Simulation summary

Compound & Symmetry & System & Method & Remark & Electronic density of states near the Fermi level (within about 0.2 eV) [states/eV per atom] \\
\hline
Pd2Al & - & slab cut parallel to the (001) plane, about 15 Å thick, with Ag for the outermost Pd & DFT-PBEsol & doubtful & 0.367 \\
tetragonal Nb7Ru & #139 & - & WC & - & 0.822 \\